We ran PBEsol on HSE06 geometries on a V(Si)-Se(Si) pair in Si (charge +1, spin 1/2, about Cs symmetry, nucleus: Si with 4 Si at 2.35 to 2.36 Å, 3.83 Å from the atom with the most spin, mean of 2 alike) (remark: the isotropic part lacks core polarization) and found that its ²⁹Si isotropic hyperfine coupling constant is -24.1 MHz and its ²⁹Si anisotropic HFCC A_aniso (A∥ = A_iso + 2A_aniso) is -4.22 MHz.